Calculated properties

1. anatase (titania), (H_i + Mg_Ti) complex, q = -1, point group C1, approximately Cs: DFT-r2SCAN d(H–O) at the defect 0.973 Å, H···A distance (A = nearest acceptor faced by the defect H, here O) 2.119 Å, net integrated spin magnetization 0 μB
2. a shorted capacitor of monoclinic (P21/c) HfO2 (001) between Ir(110) electrodes, 8 cation planes thick, clamped to the polar phase's lattice, twofold axis a along the polar phase's long axis, fcc Ir strained to fit the film, abrupt single-domain model: PBEsol on r2SCAN+rVV10 geometries (remark: not checked against measurements) ΔE vs. the same capacitor with a polar film -44 meV per formula unit, combined interface and field term in the energy relative to the polar-film capacitor 0.09 J m⁻²
3. amorphous In-Ga mixed oxide with a molar In-to-Ga ratio of 3:1, In atom (bonded to 5 O at 2.05 to 2.21 Å), sample 5, generated by quenching, no defect introduced: DFT-r2SCAN (remark: such values missed their lab check, which had only other elements; a learned potential made the glass) ¹¹⁵In quadrupolar coupling constant C_Q 113 MHz, asymmetry η_Q of the quadrupole coupling tensor 0.74
4. cubic yttrium(III) oxide, (Zr_Y + Ca_Y) complex, charge -1, spin 1/2, on the Y site with 6 O at a mean 2.28 Å and the Y site with 6 O at a mean 2.28 Å, about C1 symmetry, nucleus: Ca with 6 O at 2.35 to 2.44 Å, part of the defect, 3.57 Å from the atom with the most spin: DFT-HSE06 (remark: the isotropic part lacks core polarization) smallest-magnitude principal value of the ⁴³Ca hyperfine tensor -0.39 MHz, Ca-43 hyperfine principal value with the intermediate modulus -0.40 MHz, Ca-43 hyperfine principal value with the largest modulus -0.52 MHz
5. 2H-WSe2 (P63/mmc) substitutionally doped with antimony to 6.7×10²⁰ cm⁻³ (2.08% of the selenium sites), layered bulk, neutral dopants in a periodic supercell, undoped r2SCAN+rVV10 lattice parameters, without SOC: HSE06 on r2SCAN+rVV10 geometries (remark: this method missed its lab check; the sampled k-points may miss some valleys) conductivity effective mass of the undoped host with an equal hole concentration in jellium 0.757 m_0, bare plasma energy of the undoped host with the same number of holes in jellium 1.11 eV
6. α-cristobalite SiO2(101) surface with a single-silanol density of 4.9 nm⁻², reaction O-Fe(C5H5)* + N2H4 → O-Fe(NHNH2)* + CpH (co-reactant's ligand exchange; following O-H* + FeCp2 → O-Fe(C5H5)* + CpH; the grafted Fe is bonded to one O and one OH of the surface), 1.63 nm² simulation cell: RPBE//r2SCAN+rVV10 (remark: not checked against measurements) reactant adsorption energy (negative if bound) -0.66 eV, ΔE_rxn from the separated reactants to the separated products 0.51 eV, reaction energy ΔE, separated reactants → separated products, at the most favorable site found 0.49 eV, reaction energy from separated reactants to adsorbed products, before desorption -0.06 eV, desorption energy of the gas-phase product 0.56 eV
7. amorphous In-Ga-Zn-O (In:Ga:Zn = 2:3:1), O atom (bonded to 2 In, 1 Ga and 1 Zn; 3.89 Å from the defect) at interstitial H (charge +1; as a hydroxyl; nearest metals Zn at 2.5 Å, In at 2.7 Å, Zn at 2.7 Å, In at 2.8 Å and Ga at 3.1 Å): DFT-r2SCAN (remark: not checked against measurements; a learned potential made the glass; includes a lasting rearrangement of the glass; without the cell's charged background, about 0.2 eV higher per unit of positive charge; with the core hole its sign may differ) initial-state oxygen 1s core-electron binding energy minus its mean value in the film without defects 0.12 eV, initial-state chemical shift of the O 1s XPS binding energy from the same atom's defect-free value -0.11 eV
8. V_O + H near the interface of o-Hf0.5Zr0.5O2(100) on amorphous Al2O3, in the amorphous Al2O3, 0.7 Å away from interface 1: DFT-r2SCAN (remark: one site in one model; the passivant doesn't stay bonded at the defect; its depth differs with its charge; the same calculation in HSE06 missed its lab check) CTL (+3/+1) relative to the o-Hf0.5Zr0.5O2 VBM 1.99 eV
9. C (space group Fd-3m), Be on C's site next to interstitial H, net spin 1 μB at charge 0 and 0 μB at charge -1: r2SCAN + one-dimensional multiphonon theory with HSE06 coupling (remark: the carrier changes its orbital on the way; from an extrapolated curve; other routes probably dominate; near or past the s-wave limit, so it only shows fast capture; such values missed their lab check badly, and real capture can be far faster) hole capture cross section by direct multiphonon emission at room temperature for the defect in charge state -1 6e-14 cm²
10. Cu in the Σ19 (331)[1-10] symmetrical tilt grain boundary of fcc Al, interstitial solute, N/A = 2.88 nm⁻²: LAK + Landauer transport (remark: the same calculation in r2SCAN missed its lab check on pure metals' clean boundaries; may not be converged) ΔRA relative to the clean boundary 0.057 fΩ m², resistance–area product (RA) 0.439 fΩ m², average probability of electron reflection 37.1 %, areal Landauer conductance 0.8455 ×10¹⁵ S/m²
11. β-gallia (space group #12), Li_Ga defect, charge 0, spin 1, on the Ga site with 4 O at a mean 1.84 Å, about C1 symmetry, nucleus: Ga with 4 O at 1.82 to 1.89 Å, 3.54 Å from the atom with the most spin: PBEsol on HSE06 geometries (remark: the isotropic part lacks core polarization) A_iso(⁶⁹Ga) -36.0 MHz, axial hyperfine coupling constant b of ⁶⁹Ga (with A∥ = a + 2b) 0.72 MHz
12. amorphous Ga-Zn oxide (Ga:Zn = 5:1), Ga atom (neighbours O at 1.84, 1.86, 1.86 and 1.86 Å; nearest metal Ga at 2.75 Å; 4.21 Å from the defect) at an O vacancy with one H 2.3 Å away (charge 0; as H on metal; the missing O was bonded to 3 Ga; the metals nearest to the vacant site are Ga at 1.6 Å, Ga at 1.7 Å, Ga at 1.9 Å, Zn at 3.2 Å and Ga at 3.3 Å): DFT-r2SCAN (remark: not checked against measurements; a learned potential made the glass; this method's Ga and In couplings were 30 to 70% too small in two measured radicals; the isotropic part lacks core polarization; this form is never the stable one in HSE06) ⁶⁹Ga Fermi-contact hyperfine constant 71.6 MHz, ⁶⁹Ga hyperfine tensor eigenvalue closest to zero 69.3 MHz, principal value of A(⁶⁹Ga) with the second-largest magnitude 69.5 MHz, ⁶⁹Ga hyperfine tensor eigenvalue of greatest magnitude 75.8 MHz
13. hafnon (hafnium orthosilicate), (La_Hf + Al_Si) complex, charge -1, spin 1/2, about C1 symmetry, nucleus: O with 1 Al at 1.69 Å, 1 Hf at 2.02 Å and 1 La at 2.35 Å, 2.47 Å from the atom with the most spin: DFT-HSE06 isotropic ¹⁷O hyperfine constant A_iso -7.96 MHz, ¹⁷O dipolar hyperfine coupling T (A∥ = a_iso + 2T) -19.5 MHz, ¹⁷O quadrupolar coupling constant C_Q 2.74 MHz, asymmetry of the EFG tensor 0.31, local spin population from Voronoi analysis 0.108 electrons, net s-electron spin within the atom's projector augmented-wave sphere 0.002 electrons
14. amorphous In-Ga-Zn-O (In:Ga:Zn = 1:4:1), O atom (bonded to 2 In and 1 Ga; 2.53 Å from the defect) at interstitial H (charge -1; as H on metal; nearest metals Ga at 1.7 Å, Ga at 1.8 Å, Ga at 2.6 Å, Zn at 2.7 Å and In at 3.1 Å): DFT-r2SCAN (remark: not checked against measurements; a learned potential made the glass; usually not the lowest form at this charge; without the cell's charged background, about 0.2 eV higher per unit of positive charge; with the core hole its sign may differ) initial-state oxygen 1s core-electron binding energy minus its mean value in the film without defects -0.20 eV, initial-state chemical shift of the O 1s XPS binding energy from the same atom's defect-free value -0.08 eV
15. monoclinic zirconium oxide (space group #14), Au_Zr defect, spin-polarized, total moment 0 μB at charge state +1 and 1 μB at charge state 0: DD-r2SCAN (remark: one charge is never the lowest (negative U); one vibration describes it poorly; such values missed their lab check) effective phonon energy at charge +1, +1/0 configuration coordinate 87 meV, electron–phonon coupling strength (Huang–Rhys factor) in charge state 0, from the geometry of charge state +1 88, effective phonon energy at charge 0, +1/0 configuration coordinate 30 meV
16. Be-Ge co-doped wurtzite GaN with 4.17% Be and 4.17% Ge on the cation sites, stress-free, Ga44Be2Ge2N48 SQS supercell, one configuration: DFT (LDA) (remark: not checked against measurements) thickness coupling coefficient kt² 1.5 %